Simulation summary

OH-terminated amorphous HfO$_2$ (6.7 OH nm⁻²), reaction [C2F3O2]* + HfCl4 → Cl* + [C2F3O2]HfCl3* at a full inhibitor layer of CF3COOH (bound by CF3COOH + OH* → C2O2F3* + H2O; 4.2 per nm²), less one molecule per cell,, 1.19 nm² surface unit cell, gas-phase pressure of 10 Pa by transition-state theory on rev-vdW-DF2//r2SCAN+rVV10 (remark: not checked against measurements; an unconfirmed saddle; one patch of a glass that a learned potential made; the product can fall back, so it assumes a further step that takes 1 s; with estimated vibrations) → log10 of the net rate per site in s⁻¹ at 150 °C, ignoring competing reactions -11.7, log10 of the net rate per site in s⁻¹ at 250 °C, ignoring competing reactions -12.2, log10 of the net rate per site in s⁻¹ at 350 °C, ignoring competing reactions -12.6
the second transition state in the aqueous cleavage of the W-O bond of WO2(OH)-OWO2OH (a cluster model of WO3) by H2O2 (keeping its O-O bond), 3 further explicit waters, etchant at 1 mol/L, a path on which the metal first binds the new group; at this point: H transfer by ωB97M-V/SMD//B3LYP-D4 → W-O Wiberg bond order (bond to the leaving group) 0.22, charge of the central W in Knizia's intrinsic atomic orbital scheme 2.05 e, intrinsic atomic orbital (IAO) charge of the departing oxygen -0.82 e
the reaction IrCl* → Ir* + Cl* on Ir(111) precovered with 5.8 I per nm², 1.03 nm² cell by optB88-vdW//rev-vdW-DF2 (remark: the same calculation in rev-vdW-DF2 missed its lab check on clean surfaces' barriers) → E$_a$ from the adsorbed reactant 0.41 eV, reverse activation barrier from the separately adsorbed products 0.74 eV, transition-state destabilisation relative to the clean surface, both energies referenced to the gas (positive = less stable) -0.40 eV
Ge–H bond oxidation by peracetic acid (PAA) in water for the GeH(SiH$_3$)(OH)-H cluster model of SiGe, etchant conc. 1 M, single-step oxidation, 3 added explicit H₂O by LC-ωPBE-D3(BJ)/SMD//B3LYP-D4 (remark: this method missed its lab check; B3LYP-D4 and ωB97M-V disagree, so the saddle may be misplaced; ωB97M-V's barriers for Ge and SiGe are far above those from measured etch rates) → Gibbs free energy of activation ΔG‡ at 25 °C for the greatest climb from the reactants or any previously reached minimum 144.2 kJ mol⁻¹, log10 of the per-bond transition state theory rate in s⁻¹ at 25 °C in 1 M etchant -12.5
amorphous In-Ga-Zn oxide (In:Ga:Zn = 4:2:3), Ga atom (neighbours O at 1.81, 1.82, 1.85 and 1.89 Å; nearest metal Ga at 2.99 Å; 2.25 Å from the defect) at interstitial H (charge 0; as H on metal; nearest metals In at 2.0 Å, In at 2.2 Å, Ga at 2.3 Å, In at 2.5 Å and In at 3.3 Å) by r2SCAN (remark: a learned potential made the glass; this form is never the stable one in HSE06) → s-channel spin population in the atom's projector augmented-wave sphere -0.002 electrons, atomic p spin population (PAW sphere) -0.005 electrons, d spin density integrated over the atom's PAW sphere -0.001 electrons
Si(111), with one H on each top Si atom, etch step (*Si)3Si• + HF(g) → (*Si)3SiF + H(g) (the dangling bond taking F from HF), 1.15 nm² cell by r2SCAN+rVV10 (remark: not checked against measurements) → adsorption energy E$_{ads}$ prior to reaction, with negative values for exothermic adsorption -0.18 eV, reaction energy from the separated reactants to the separated products 0.14 eV
amorphous SiO2 with 4.1 OH per nm², reaction O-H* + MoCl5 → O-MoCl4* + HCl at a full inhibitor layer of 1,3-diisopropylimidazol-2-ylidene (bound by IiPr + H* → C9H17N2*; 0.7 per nm²), 1.45 nm² cell by r2SCAN+rVV10 (remark: not checked against measurements; one patch of a glass that a learned potential made; the slab has a lower form) → reaction energy to the adsorbed products, relative to the separated reactants -1.38 eV, reaction energy from the separated reactants to the separated products -0.80 eV
beta-Si$_3$N$_4$, Ge on the Si site complexed with a vacancy on the N sublattice, charge -2, spin 1/2, on the N site with 3 Si at a mean 1.74 Å, about Cs symmetry, nucleus: Si with 4 N at 1.72 to 1.75 Å, 5.16 Å from the atom with the most spin, mean of 2 alike by DD-PBE0 on HSE06 geometries → net spin within the atom's Voronoi cell 0.007 electrons